Crystal & Symmetry & Case & Theory & Mean electron effective mass [m_e] \\
\hline
Mg2GeSiN4 & P21 & - & revTPSS & 0.30 \\
CuAlI4 (copper aluminum iodide) & - & two-dimensional crystal, +0.5% biaxial strain in its plane & PBE+D3(BJ) & 0.61 \\